Simulation summary

## MgNi5Sn [P4/mmm]
GGA-PBEsol results
reflectance at 589 nm: 65.01 %
refractive index at 589 nm: 2.085
extinction coefficient at 589 nm: 3.784
refractive index at 193 nm: 0.940
extinction coefficient at 193 nm: 1.840
lowest optical phonon at the zone centre (negative if imaginary): 102.5 cm⁻¹

## Sr2LuSbO6 [C2/m]
HSE06+BSE results
reflectance at 589 nm: 10.73 %
refractive index at 589 nm: 1.974

## copper germanium sulphide [Imm2]
GGA-PBEsol results
reflectance at 589 nm: 27.68 %
refractive index at 589 nm: 2.887
extinction coefficient at 589 nm: 0.926
refractive index at 193 nm: 2.147
extinction coefficient at 193 nm: 1.640

## C2Si5Sn [Pmm2]
SCAN+rVV10 results
reflectance at 589 nm: 58.44 %
refractive index at 589 nm: 3.653
extinction coefficient at 589 nm: 3.675
refractive index at 193 nm: 1.038
extinction coefficient at 193 nm: 2.645

## bismuth iridate pyrochlore, +0.75% biaxial strain in the (111) plane
r²SCAN results
reflectance at 589 nm: 11.36 %
refractive index at 589 nm: 1.948
extinction coefficient at 589 nm: 0.317
refractive index at 193 nm: 1.695
extinction coefficient at 193 nm: 1.870

## dichromium boride [I4/mcm], +2% uniaxial strain along [001], other dimensions held
r²SCAN results
reflectance at 589 nm: 59.35 %
refractive index at 589 nm: 3.557
extinction coefficient at 589 nm: 3.773
refractive index at 193 nm: 1.363
extinction coefficient at 193 nm: 2.415

## TaS2 [R-3m], at 6 GPa
MGGAC results
reflectance at 589 nm: 40.04 %
refractive index at 589 nm: 2.088
extinction coefficient at 589 nm: 2.096
refractive index at 193 nm: 2.774
extinction coefficient at 193 nm: 1.653

## CdGeSe [P3m1]
DFT-LDA results
reflectance at 589 nm: 70.42 %
refractive index at 589 nm: 2.845
extinction coefficient at 589 nm: 4.867
refractive index at 193 nm: 0.961
extinction coefficient at 193 nm: 1.895
lowest optical phonon at the zone centre (negative if imaginary): 95.34 cm⁻¹